## organosilicate glass (SiCOH) with one methyl group to three Si (modelled as Si30C10O55H30), one CH4 molecule, at one cell's bottleneck, centred 1.74 Å from the nearest atom of the undisturbed glass, closest contact H to H 2.02 Å, at the transition state
r2SCAN+rVV10 results
remark: the glass is a bond-switching model
13th highest harmonic frequency from the guest-only partial Hessian: 130 cm-1
14th highest harmonic frequency from the guest-only partial Hessian: 100 cm-1

## Mo(C2H5)F on the (110) surface of molybdenum
RPBE//rev-vdW-DF2 results
remark: the same calculation in rev-vdW-DF2 missed its lab check
energy of formation from Mo(s), CH4(g), HF(g) and H2(g): 1.01 eV

## zinc-blende gallium arsenide, Nb incorporated on the Ga sublattice, charge-neutral, N↑ − N↓ = 2
r2SCAN + T-matrix and Boltzmann transport results
remark: this method missed its lab check; leaves out scattering by the defect's spin or reorientation
300 K lattice thermal conductivity at a defect density of 1E17 cm-3: 42.5 W m-1 K-1
lattice thermal conductivity κL (300 K, 1e18 defects/cm³): 42.4 W m-1 K-1
lattice thermal conductivity κl (300 K, 1e19 defects/cm³): 40.7 W m-1 K-1
κL at 300 K with 1 × 10²⁰ defects/cm³: 31.4 W m-1 K-1
lattice part of the thermal conductivity at 300 K with 1 × 10²¹ defects per cm³: 15.4 W m-1 K-1

## perovskite-type KNbO3, pseudomorphic (001) layer, equibiaxial strain -2%, crystal symmetry P4mm
r2SCAN+rVV10 results
remark: not checked against measurements
average K bond length: 2.811 angstrom
shortest nearest-neighbour bond length at K sites: 2.756 angstrom
ECoN(K): 11.7
Δr_max(K) from the ideal site: 0.13 angstrom
average Nb bond length: 1.954 angstrom
shortest nearest-neighbour bond length at Nb sites: 1.845 angstrom